First-principles data

HSE06 on r2SCAN geometries run on amorphous In-Ga-Zn oxide (In:Ga:Zn = 2:1:3), In atom (bonded to 5 O; to 6 O without the defect; 2.21 Å from the defect) at an O vacancy (charge +2; the missing O was bonded to 3 In and 1 Ga; nearest metals In at 2.2 Å, In at 2.3 Å, In at 2.5 Å, Ga at 2.6 Å and Ga at 3.1 Å) (remark: such values missed their lab check, which had only other elements; a learned potential made the glass) finished: ¹¹⁵In NMR quadrupolar coupling parameter C_Q = 234 MHz
r²SCAN run on amorphous In-Ga-Zn-O (In:Ga:Zn = 10:1:1), In atom (bonded to 5 O; 2.76 Å from the defect) at interstitial H (charge -1; as H on metal; nearest metals In at 1.8 Å, In at 2.8 Å, Zn at 2.9 Å, Ga at 3.2 Å and In at 3.2 Å) (remark: such values missed their lab check, which had only other elements; a learned potential made the glass; usually not the lowest form at this charge; includes a lasting rearrangement of the glass) finished: ¹¹⁵In NMR quadrupolar coupling parameter C_Q = 246 MHz, asymmetry parameter η of the electric field gradient tensor = 0.81
LAK on r2SCAN geometries run on amorphous In-Ga-Zn-O (In:Ga:Zn = 3:1:1), In atom (bonded to 6 O; to 5 O without the defect; 3.31 Å from the defect) at an O vacancy with one H 3.4 Å away (charge -1; as H on metal; the missing O was bonded to 2 In, 1 Ga and 1 Zn; the metals nearest to the vacant site are In at 1.9 Å, In at 1.9 Å, In at 2.5 Å, Zn at 2.5 Å and Ga at 3.3 Å) (remark: such values missed their lab check, which had only other elements; a learned potential made the glass; metals trap two of the electrons, and in HSE06 such forms are almost never as stable as charge +1) finished: ¹¹⁵In NMR quadrupolar coupling parameter C_Q = -122 MHz
r2SCAN with semicore states run on amorphous In-Ga oxide (In:Ga = 1:5), In atom (bonded to 6 O at 2.10 to 2.43 Å), defect-free, quenched sample 7 (remark: such values missed their lab check, which had only other elements; a learned potential made the glass) finished: ¹¹⁵In NMR quadrupolar coupling parameter C_Q = 222 MHz
LAK on r2SCAN geometries run on amorphous In-Ga-Zn oxide (In:Ga:Zn = 2:1:2), In atom (bonded to 5 O at 2.09 to 2.25 Å), defect-free, quenched sample 6 (remark: such values missed their lab check, which had only other elements; a learned potential made the glass) finished: ¹¹⁵In NMR quadrupolar coupling parameter C_Q = 156 MHz
LAK on r2SCAN geometries run on amorphous indium-zinc oxide (5:1 In:Zn), In atom (bonded to 5 O at 2.10 to 2.23 Å), defect-free, quenched sample 3 (remark: such values missed their lab check, which had only other elements; a learned potential made the glass) finished: ¹¹⁵In NMR quadrupolar coupling parameter C_Q = 136 MHz
LAK on r2SCAN geometries run on amorphous indium-zinc oxide (1:2 In:Zn), In atom (bonded to 5 O at 2.09 to 2.22 Å), defect-free, quenched sample 3 (remark: such values missed their lab check, which had only other elements; a learned potential made the glass) finished: ¹¹⁵In NMR quadrupolar coupling parameter C_Q = 113 MHz
HSE06 on r2SCAN geometries run on In2O3 in the amorphous state, In atom (bonded to 6 O; 3.64 Å from the defect) at an O vacancy holding one H (charge +1; as H on metal; the missing O was bonded to 3 In; nearest metals In at 2.1 Å, In at 2.2 Å, In at 2.3 Å, In at 3.1 Å and In at 3.2 Å) (remark: such values missed their lab check, which had only other elements; a learned potential made the glass; the sign means little, as η is near 1) finished: ¹¹⁵In NMR quadrupolar coupling parameter C_Q = -297 MHz
r²SCAN run on amorphous In-Ga-Zn-O (In:Ga:Zn = 5:1:6), In atom (bonded to 6 O; 3.65 Å from the defect) at an O vacancy (charge 0; the missing O was bonded to 1 In and 2 Zn; nearest metals In at 1.3 Å, Zn at 1.7 Å, Zn at 2.7 Å, Zn at 2.8 Å and Zn at 3.2 Å) (remark: such values missed their lab check, which had only other elements; a learned potential made the glass; includes a lasting rearrangement of the glass) finished: ¹¹⁵In NMR quadrupolar coupling parameter C_Q = -137 MHz, asymmetry parameter η of the electric field gradient tensor = 0.59
r2SCAN with semicore states run on amorphous In-Ga-Zn oxide (In:Ga:Zn = 4:1:1), In atom (bonded to 5 O at 2.07 to 2.21 Å), defect-free, quenched sample 5 (remark: such values missed their lab check, which had only other elements; a learned potential made the glass) finished: ¹¹⁵In NMR quadrupolar coupling parameter C_Q = 265 MHz
LAK on r2SCAN geometries run on amorphous indium-zinc oxide (1:3 In:Zn), In atom (with a share of the trapped electrons; neighbours O at 2.16, 2.23, 2.25, 2.37 and 2.56 Å; nearest metal Zn at 2.91 Å; 3.02 Å from the defect) at interstitial H (charge -1; as a hydroxyl; nearest metals In at 2.4 Å, In at 2.5 Å, Zn at 2.6 Å, Zn at 2.8 Å and In at 3.0 Å) (remark: such values missed their lab check, which had only other elements; a learned potential made the glass; it may ionize in a larger cell; metals trap two of the electrons, and in HSE06 such forms are almost never as stable as charge +1) finished: ¹¹⁵In NMR quadrupolar coupling parameter C_Q = 128 MHz, asymmetry parameter η of the electric field gradient tensor = 0.18
LAK on r2SCAN geometries run on amorphous In-Ga-Zn-O (In:Ga:Zn = 1:1:4), In atom (bonded to 5 O; 3.93 Å from the defect) at an O vacancy with one H 4.2 Å away (charge -1; as H on metal; the missing O was bonded to 1 In and 3 Zn; the metals nearest to the vacant site are Ga at 1.5 Å, In at 1.8 Å, Zn at 2.5 Å, Zn at 2.6 Å and Zn at 3.3 Å) (remark: such values missed their lab check, which had only other elements; a learned potential made the glass; metals trap two of the electrons, and in HSE06 such forms are almost never as stable as charge +1) finished: ¹¹⁵In NMR quadrupolar coupling parameter C_Q = -176 MHz
LAK on r2SCAN geometries run on amorphous In-Zn oxide (In:Zn = 1:1), In atom (bonded to 6 O; 3.90 Å from the defect) at interstitial H (charge +1; as a hydroxyl; nearest metals Zn at 2.3 Å, Zn at 2.3 Å, Zn at 2.6 Å, In at 2.6 Å and In at 2.8 Å) (remark: such values missed their lab check, which had only other elements; a learned potential made the glass) finished: ¹¹⁵In NMR quadrupolar coupling parameter C_Q = -115 MHz
r2SCAN with semicore states run on amorphous In-Ga-Zn-O (In:Ga:Zn = 1:2:1), In atom (bonded to 5 O at 2.05 to 2.33 Å), defect-free, quenched sample 6 (remark: such values missed their lab check, which had only other elements; a learned potential made the glass) finished: ¹¹⁵In NMR quadrupolar coupling parameter C_Q = -188 MHz
HSE06 on r2SCAN geometries run on amorphous In-Ga-Zn-O (In:Ga:Zn = 3:2:1), In atom (bonded to 5 O; 3.71 Å from the defect) at an O vacancy (charge +2; the missing O was bonded to 1 In, 1 Ga and 1 Zn; nearest metals Ga at 2.2 Å, In at 2.5 Å, Zn at 2.6 Å, In at 3.1 Å and Ga at 3.5 Å) (remark: such values missed their lab check, which had only other elements; a learned potential made the glass) finished: ¹¹⁵In NMR quadrupolar coupling parameter C_Q = -247 MHz
r²SCAN run on amorphous indium-gallium oxide (2:1 In:Ga), In atom (bonded to 6 O; 3.96 Å from the defect) at an O vacancy holding one H (charge +1; as H on metal; the missing O was bonded to 2 In and 2 Ga; nearest metals In at 1.9 Å, Ga at 2.0 Å, In at 2.1 Å, Ga at 2.9 Å and Ga at 3.6 Å) (remark: such values missed their lab check, which had only other elements; a learned potential made the glass; includes a lasting rearrangement of the glass) finished: ¹¹⁵In NMR quadrupolar coupling parameter C_Q = 140 MHz, asymmetry parameter η of the electric field gradient tensor = 0.39
LAK on r2SCAN geometries run on amorphous indium-zinc oxide (2:1 In:Zn), In atom (bonded to 6 O; 2.75 Å from the defect) at interstitial H (charge +1; as a hydroxyl; nearest metals Zn at 2.4 Å, Zn at 2.5 Å, Zn at 2.5 Å, In at 2.8 Å and Zn at 2.9 Å) (remark: such values missed their lab check, which had only other elements; a learned potential made the glass; the sign means little, as η is near 1) finished: ¹¹⁵In NMR quadrupolar coupling parameter C_Q = -271 MHz
LAK on r2SCAN geometries run on amorphous In-Ga-Zn oxide (In:Ga:Zn = 2:1:1), In atom (bonded to 7 O; 3.19 Å from the defect) at interstitial H (charge -1; as H on metal; nearest metals In at 1.8 Å, In at 2.1 Å, In at 2.8 Å, Ga at 3.1 Å and In at 3.2 Å) (remark: such values missed their lab check, which had only other elements; a learned potential made the glass; usually not the lowest form at this charge) finished: ¹¹⁵In NMR quadrupolar coupling parameter C_Q = -257 MHz
LAK on r2SCAN geometries run on amorphous indium-gallium oxide (3:1 In:Ga), In atom (bonded to 5 O at 2.06 to 2.27 Å), defect-free, quenched sample 6 (remark: such values missed their lab check, which had only other elements; a learned potential made the glass) finished: ¹¹⁵In NMR quadrupolar coupling parameter C_Q = 353 MHz
HSE06 on r2SCAN geometries run on amorphous indium-gallium oxide (1:1 In:Ga), In atom (bonded to 5 O; 3.89 Å from the defect) at interstitial H (charge +1; as a hydroxyl; nearest metals Ga at 2.3 Å, Ga at 2.4 Å, Ga at 2.7 Å, Ga at 2.8 Å and In at 2.9 Å) (remark: such values missed their lab check, which had only other elements; a learned potential made the glass) finished: ¹¹⁵In NMR quadrupolar coupling parameter C_Q = 278 MHz
r²SCAN run on amorphous In-Ga-Zn oxide (In:Ga:Zn = 1:1:2), In atom (bonded to 5 O; 2.81 Å from the defect) at an O vacancy holding two H (charge +2; as one H on metal and a hydroxyl; the missing O was bonded to 1 In, 1 Ga and 2 Zn; nearest metals Zn at 2.0 Å, Zn at 2.0 Å, In at 2.2 Å, Ga at 2.4 Å and Zn at 3.4 Å) (remark: such values missed their lab check, which had only other elements; a learned potential made the glass) finished: ¹¹⁵In NMR quadrupolar coupling parameter C_Q = -289 MHz, asymmetry parameter η of the electric field gradient tensor = 0.17
LAK on r2SCAN geometries run on amorphous In-Ga oxide (In:Ga = 1:2), In atom (bonded to 5 O; 3.03 Å from the defect) at an O vacancy with one H 4.3 Å away (charge +1; as H on metal; the missing O was bonded to 1 In and 2 Ga; the metals nearest to the vacant site are Ga at 1.9 Å, In at 2.0 Å, Ga at 2.3 Å, In at 2.9 Å and Ga at 3.5 Å) (remark: such values missed their lab check, which had only other elements; a learned potential made the glass) finished: ¹¹⁵In NMR quadrupolar coupling parameter C_Q = 301 MHz
LAK on r2SCAN geometries run on amorphous InGaZnO4 of low density (5.24 g/cm³), In atom (bonded to 6 O; 2.91 Å from the defect) at an O vacancy with one H 2.4 Å away (charge -1; as H on metal; the missing O was bonded to 1 Ga and 2 Zn; the metals nearest to the vacant site are Zn at 1.5 Å, Ga at 1.6 Å, Zn at 1.6 Å, Zn at 3.5 Å and Ga at 3.6 Å) (remark: such values missed their lab check, which had only other elements; a learned potential made the glass; metals trap two of the electrons, and in HSE06 such forms are almost never as stable as charge +1) finished: ¹¹⁵In NMR quadrupolar coupling parameter C_Q = 201 MHz
r²SCAN run on amorphous In-Ga-Zn oxide (In:Ga:Zn = 2:3:1), In atom (bonded to 5 O and 1 H; to 6 O without the defect; 2.31 Å from the defect) at an O vacancy holding one H (charge +1; as H on metal; the missing O was bonded to 2 In and 2 Ga; nearest metals Ga at 1.9 Å, In at 2.3 Å, Ga at 2.5 Å, In at 2.8 Å and Ga at 3.6 Å) (remark: such values missed their lab check, which had only other elements; a learned potential made the glass; the sign means little, as η is near 1) finished: ¹¹⁵In NMR quadrupolar coupling parameter C_Q = 167 MHz, asymmetry parameter η of the electric field gradient tensor = 0.95